Calculated properties

Calculations on iron interstitial migration in Mo3Si (Pm-3n) with r2SCAN meta-GGA yield a q_Bader(Fe) at the transition state of -0.80 e, a m_Fe at the TS of 1.13 μ_B, a relaxation volume ΔV_rel at the transition state of 18.4 Å³, a minimum Fe-Si distance at the transition state of 2.05 Å and a minimum Fe-Mo distance at the transition state of 2.11 Å.
With r2SCAN meta-GGA, we obtain for Fe migration by the vacancy mechanism in MoP (P-6m2) (on P's site, paired with a vacancy of P) a Bader charge on Fe in the most stable configuration of 0.10 e, a magnetic moment of Fe in the lowest-energy state of 2.83 μ_B, a ΔV_rel (ground state) of -3.8 Å³, a shortest Fe–Mo interatomic distance in the most stable configuration of 2.50 Å and a shortest Fe–P interatomic distance in the most stable configuration of 3.12 Å.
Calculations on Fe substituting for Rh at the (110) antiphase boundary in AlRh (Pm-3m) (with a shift of 1/2[1-11], after sliding sideways from the ideal structure) with r2SCAN meta-GGA yield a net atomic charge of Fe from Bader analysis, site nearest the fault plane of -0.58 e, a nearest-neighbor distance of Fe on the site nearest the fault plane of 2.57 Å, a Bader charge of Fe far from the fault of -1.49 e, a shortest interatomic distance to Fe at a site far from the fault of 2.522 Å and a ΔV_rel at a site remote from the fault plane of -3.3 Å³.
Calculations on vacancy-mediated iron diffusion in HfN (Fm-3m) (on Hf's site, paired with a vacancy of Hf) with r2SCAN meta-GGA yield a q_Bader(Fe) at the transition state of 0.65 e, a m_Fe at the TS of 2.50 μ_B, a relaxation volume ΔV_rel at the transition state of 1.2 Å³ and a minimum Fe-N distance at the transition state of 2.04 Å.